First-principles data

Calculations on Pb4GeSn3 in P-43m with DFT (PBEsol) yield a lowest optical phonon at the zone centre (negative if imaginary) of 16.11 cm⁻¹. Calculations on F4N2Nb in P-1, no. 2 with HSE06+D3(BJ) yield a density of states within about 0.2 eV of the Fermi level of 0.210 states/eV per atom.